Relaxed structures from a DFT study of the reaction RhCl(PF3)2* → RhCl(PF3)* + PF3* on Rh(211) precovered with 7.9 CH3 per nm²

They can include metastable forms and reference structures, such as a clean host or a free molecule. Learned potentials proposed many of the starting structures, and made any amorphous part.

A slab (C14H42Rh120), relaxed in rev-vdW-DF2 with the first 60 atoms held:
176
Lattice="13.4753 0 0 -2.6951 13.2031 0 0 0 25" pbc="T T F"
Rh 6.738 0 6
Rh -0.27 1.32 6
Rh 6.199 2.641 6
Rh -0.808 3.961 6
Rh 5.66 5.281 6
Rh -1.347 6.601 6
Rh 5.121 7.922 6
Rh -1.887 9.242 6
Rh 4.582 10.562 6
Rh -2.426 11.883 6
Rh 2.156 0.44 6.778
Rh 8.624 1.76 6.778
Rh 1.617 3.081 6.778
Rh 8.085 4.401 6.778
Rh 1.078 5.721 6.778
Rh 7.546 7.042 6.778
Rh 0.539 8.362 6.778
Rh 7.007 9.682 6.778
Rh 0 11.002 6.778
Rh 6.468 12.323 6.778
Rh 11.05 0.88 7.556
Rh 4.043 2.2 7.556
Rh 10.511 3.521 7.556
Rh 3.504 4.841 7.556
Rh 9.972 6.161 7.556
Rh 2.965 7.482 7.556
Rh 9.433 8.802 7.556
Rh 2.426 10.122 7.556
Rh 8.894 11.443 7.556
Rh 1.887 12.763 7.556
Rh 0 0 8.334
Rh 6.468 1.32 8.334
Rh -0.539 2.641 8.334
Rh 5.929 3.961 8.334
Rh -1.078 5.281 8.334
Rh 5.39 6.601 8.334
Rh -1.617 7.922 8.334
Rh 4.851 9.242 8.334
Rh -2.156 10.562 8.334
Rh 4.312 11.883 8.334
Rh 8.894 0.44 9.112
Rh 1.887 1.76 9.112
Rh 8.355 3.081 9.112
Rh 1.347 4.401 9.112
Rh 7.816 5.721 9.112
Rh 0.808 7.042 9.112
Rh 7.277 8.362 9.112
Rh 0.27 9.682 9.112
Rh 6.738 11.002 9.112
Rh -0.269 12.323 9.112
Rh 4.312 0.88 9.89
Rh 10.78 2.2 9.89
Rh 3.773 3.521 9.89
Rh 10.241 4.841 9.89
Rh 3.234 6.161 9.89
Rh 9.702 7.482 9.89
Rh 2.695 8.802 9.89
Rh 9.163 10.122 9.89
Rh 2.156 11.443 9.89
Rh 8.624 12.763 9.89
Rh 6.19 2.641 10.631
Rh 12.644 3.956 10.646
Rh 5.646 5.282 10.648
Rh 5.104 7.919 10.643
Rh 11.585 9.236 10.648
Rh 13.18 1.304 10.669
Rh 12.12 6.603 10.661
Rh 4.567 10.559 10.654
Rh 11.028 11.881 10.674
Rh 4.026 13.191 10.655
Rh 2.115 0.439 11.444
Rh 8.609 1.745 11.399
Rh 1.582 3.084 11.401
Rh 8.069 4.401 11.399
Rh 1.054 5.724 11.428
Rh 7.53 7.04 11.403
Rh 0.518 8.364 11.447
Rh 6.985 9.665 11.417
Rh -0.03 10.994 11.413
Rh 6.434 12.305 11.407
Rh 11.05 0.859 12.211
Rh 4.049 2.201 12.173
Rh 10.522 3.519 12.197
Rh 3.495 4.84 12.195
Rh 9.983 6.167 12.203
Rh 2.961 7.485 12.189
Rh 9.441 8.793 12.202
Rh 2.406 10.146 12.206
Rh 8.896 11.43 12.208
Rh 1.893 12.76 12.194
Rh 6.462 1.328 12.98
Rh 12.907 2.627 12.995
Rh 5.969 3.968 12.999
Rh -1.074 5.278 13
Rh 5.382 6.597 13.009
Rh 11.854 7.912 13.014
Rh 4.815 9.234 12.989
Rh 11.308 10.544 13.012
Rh 4.32 11.885 13.121
Rh 13.462 -0.001 13.173
Rh 8.893 0.463 13.695
Rh 1.876 1.767 13.71
Rh 8.347 3.075 13.699
Rh 1.338 4.33 13.731
Rh 7.793 5.704 13.683
Rh 6.744 10.965 13.677
Rh -0.252 12.324 13.686
Rh 0.821 7.011 13.79
Rh 7.225 8.34 13.789
Rh 0.239 9.679 13.802
Rh 4.298 0.961 14.438
Rh 3.908 3.579 14.423
Rh 10.238 4.83 14.433
Rh 3.213 6.166 14.434
Rh 10.679 2.177 14.503
Rh 9.566 7.412 14.532
Rh 2.678 8.83 14.469
Rh 9.132 10.058 14.469
Rh 2.049 11.5 14.569
Rh 8.465 12.689 14.584
C 4.439 11.979 15.195
C 10.715 13.171 15.261
C 1.308 3.212 15.563
H 5.376 8.831 15.626
H 5.124 11.209 15.585
H -1.952 12.499 15.61
H 4.735 12.984 15.551
H 0.039 0.965 15.698
H 1.636 2.14 15.692
C 6.368 8.38 15.691
H -1.189 8.556 15.744
C -0.518 9.426 15.73
C 1.262 6.473 15.813
H 3.477 11.78 15.778
H 9.829 12.705 15.824
H 0.251 3.233 15.86
H 12.421 4.6 15.912
C 11.544 5.246 15.982
H 11.853 6.297 16.017
H 6.281 7.342 16.042
H -1.073 10.329 16.008
C 4.676 2.217 16.089
H 0.593 5.653 16.084
H 4.582 3.363 16.205
H 2.284 6.167 16.211
H 5.735 2.037 16.332
H 1.927 3.768 16.284
H 1.006 7.379 16.373
H 7.008 8.969 16.362
H 0.314 9.273 16.424
C 9.78 10.006 16.435
H 7.033 11.26 16.428
C 7.482 12.262 16.408
C 10.955 2.242 16.55
C 9.095 6.918 16.506
C 3.153 8.96 16.487
C 1.252 11.983 16.469
H 0.208 12.325 16.459
H 8.663 5.912 16.622
H 10.442 9.16 16.641
H 6.707 13.017 16.586
H 3.802 9.815 16.714
H 10.307 10.94 16.671
H 11.867 2.813 16.77
H 3.666 8.03 16.773
H 4.002 1.807 16.859
H 10.934 4.98 16.858
H 8.382 7.664 16.863
H 11.039 1.235 16.966
H 10.081 2.754 16.981
H 2.212 9.055 17.049
H 8.865 9.923 17.04
H 1.312 11.028 17.009
H 1.873 12.731 16.982
H 10.035 6.988 17.07
H 8.241 12.314 17.202
